DFT results

S solute at the coincidence interface between Ru(0001) and Ti(0001), preferred site, one solute per 1.01 nm², interface cell of 16:13 surface cells, relative rotation 13.9°, strain applied to Ti 2.2% and 2.2%
functional: r2SCAN
remark: an idealized interface, with no sites tried inside the Ti
d_min(S-Ti) at the S solute: 2.26 Å
d_min(S-Ru) at the S solute: 2.36 Å
Hirshfeld magnetic moment of the S solute: 0.00 μ_B
sulfur solute atomic volume from Voronoi analysis: 12.0 Å³